Task: estimate the DFT (PBEsol) result for a pair made of a lattice vacancy and In at a substitutional site in bcc Ta (most stable configuration on the diffusion path) (remark: a rival form or path lies close; this method missed its lab check).
Answer: lowest eigenvalue of the elastic dipole tensor (positive for lattice expansion) -8.0 eV, intermediate eigenvalue of the elastic dipole tensor (positive for lattice expansion) -5.9 eV and P<sub>1</sub> (elastic dipole principal values ordered P<sub>1</sub> ≥ P<sub>2</sub> ≥ P<sub>3</sub>, positive for dilatation of the crystal) -5.9 eV

Q: What does ωB97M-V//ωB97X-D3(BJ) give for the gas-phase dissociation InCl2(iPr-amd)⁺ → InCl(iPr-amd)⁺ + Cl (iPr-amd: N,N'-diisopropylacetamidinato) (remark: not checked against measurements)?
A: The energy of dissociation at 0 K is 2.43 eV.